## Ge, substitutional Ga atom neighboring a substitutional Si atom (Ga_Ge–Si_Ge), C3v-symmetric defect of charge -1, computed at the measured unit-cell dimensions
HSE06 results
Si-Ga bond distance at the defect in the 64-site cell with one k-point: 2.390 Å